DFT results

Q: What does DFT-r2SCAN give for CaZrSb₂(100) surface (space group No. 227)?
A: The electron work function is 4.19 eV.

Task: estimate the DFT-PBEsol result for Cu₅S₃(201) surface (space group No. 12).
Answer: electron work function 5.42 eV